Computed values

Crystal & Space group & System & Functional & Remark & Result \\
\hline
orthorhombic ordered Sn1.5Si1.5Ge2C & Pmm2, #25 & substitutional arsenic impurity at the germanium site (AsGe) (site 4 of 4), doped with 25% arsenic & LAK & - & N(E) within ~0.4 eV of EF 0.259 states/eV per atom \\
cubic ordered Zr0.75Ti0.25N & Pm-3m, #221 & neutral titanium-site vacancy (VTi), supercell size: 32 atoms & optB88-vdW & - & N(E) within ~0.4 eV of EF 0.380 states/eV per atom \\
ζ′-SnAu5 & - & substitutional antimony impurity at the tin site (SbSn), 1 of 4 replaced & GGA-PBE & doubtful & N(E) within ~0.4 eV of EF 0.262 states/eV per atom \\
tetragonal Hf2SiAs3 & P-4m2, #115 & - & rSCAN & - & N(E) within ~0.4 eV of EF 0.277 states/eV per atom \\
cubic molybdic anhydride & - & neutral copper at an interstitial site (Cu_i), supercell size: 32 atoms & GGA-PBEsol & - & N(E) within ~0.4 eV of EF 0.255 states/eV per atom \\
cubic ordered Ta0.75Nb0.25C & Pm-3m, #221 & substitutional tungsten impurity at the niobium site (WNb), 1 of 4 replaced & LDA & - & N(E) within ~0.4 eV of EF 0.334 states/eV per atom \\
triclinic NbTiCN & P-1, #2 & neutral nitrogen antisite on the carbon site (NC), supercell size: 32 atoms & GGA-PBEsol & - & N(E) within ~0.4 eV of EF 0.352 states/eV per atom \\
tetragonal CoMnNa2As2 & P-4m2, #115 & substitutional aluminum impurity at the arsenic site (AlAs), 1 of 8 replaced & GGA-PBEsol & - & N(E) within ~0.4 eV of EF 0.558 states/eV per atom; spin polarisation near the Fermi level -9.67 % \\